Crystal	Case	Functional	Remark	Result
aqueous Zr–O cleavage reaction between NH<sub>2</sub>OH (reacting at its O site) and Zr(OH)<sub>3</sub>-OZr(OH)<sub>3</sub> (a molecular model of ZrO<sub>2</sub>)	3 further explicit waters, etchant at 1 mol/L, direct path with no adduct	PBE0-D3(BJ)/SMD//B3LYP-D4	this method missed its lab check; the change with temperature is unreliable; the metal has fewer neighbors than in many solids, so may react far more easily than its film; the metal may hold too few waters; ωB97M-V's barriers on metals are below measured ones; forms with a further bridge, which can be much lower, were left out	decadic logarithm of the Eyring–Polanyi rate per bond in s⁻¹ at 80 °C with etchant at 1 mol dm⁻³ 6.1
gaseous TiF3(NH2)	name: amidotrifluorotitanium	PBE0-D3(BJ)//ωB97X-D3(BJ)	not checked against measurements	vertical ionization potential 10.80 eV; adiabatic ionization energy 10.04 eV; EA_vert 0.36 eV; adiabatic electron affinity (EA_a) 1.10 eV; E(neutral) − E(anion) at the anion's equilibrium geometry 1.88 eV